DFT results

Calculations on the In<sub>4</sub>Sc<sub>4</sub>Y<sub>5</sub>(101) surface (space group #87) (thickness t = 13.2 Å) with HSE yield an average DOS within approximately ±0.2 eV of the Fermi level of 0.617 states/eV per atom.
With SG4, we obtain for the NV<sub>2</sub>Zn(11-20) surface (space group #166) (thickness t = 4.3 Å) an average DOS within approximately ±0.2 eV of the Fermi level of 0.712 states/eV per atom.
Calculations on the (010) surface of VWAsP (space group Pmn21) (17.1 Å film) with rMS-RPBEl yield an average DOS within approximately ±0.2 eV of the Fermi level of 0.552 states/eV per atom.
With v2-sregTM, we obtain for GeRu<sub>5</sub>Ti<sub>4</sub> (space group #123) (remark: doubtful) an average DOS within approximately ±0.2 eV of the Fermi level of 0.218 states/eV per atom.